Computed values

[LAK] orthorhombic CuPb2Sn2 in Ccc2: density of states within about 0.2 eV of the Fermi energy = 0.492 states/eV per atom
[GGA-PBE] trigonal SrMn2As2 in P-3m1, -1.6% biaxial strain in the (0001) plane (remark: doubtful): density of states within about 0.2 eV of the Fermi energy = 0.310 states/eV per atom
[DFT-LDA] 2H-silver: density of states within about 0.2 eV of the Fermi energy = 0.277 states/eV per atom, average Fermi velocity = 13.35 10⁵ m/s
[GGA-PBEsol] rock-salt terbium nitride, +0.8% uniaxial strain along [111] (remark: doubtful): density of states within about 0.2 eV of the Fermi energy = 2.000 states/eV per atom, spin polarization ratio near the Fermi energy = -96.34 %
[GGA-PBEsol] monoclinic CoNiAl2 in P21, -1% uniaxial strain along [100]: density of states within about 0.2 eV of the Fermi energy = 0.761 states/eV per atom, strain-induced change in total energy = 0.825 meV/atom, uniaxial stress (tension positive) = -2.345 GPa
[AM05] orthorhombic NiAl5 in Amm2: density of states within about 0.2 eV of the Fermi energy = 0.436 states/eV per atom
[r2SCAN+rVV10] tetragonal Mn2Fe2PtNi5 in P4mm, +1% uniaxial strain along [001], other dimensions held: density of states within about 0.2 eV of the Fermi energy = 0.745 states/eV per atom, spin polarization ratio near the Fermi energy = -61.10 %, largest on-site spin moment = 3.677 μB
[rev-vdW-DF2] hexagonal Cr2SbP2 in P63/mmc: density of states within about 0.2 eV of the Fermi energy = 1.010 states/eV per atom